crystal & case & functional & remark & mean H-Si ICOHP (added H bonded to 1 Si) [eV] & mean H-Si bond order ICOBI (added H bonded to 1 Si) \\
\hline
initially bare Si(111), with adatoms and rest atoms (2×2), after adsorbing 2.0 HCl per nm² & 1.53 nm² cell & r2SCAN+rVV10 & a rebuilt layer, which a real surface needn't reach; from a provisional projection & -5.96 & 0.94 \\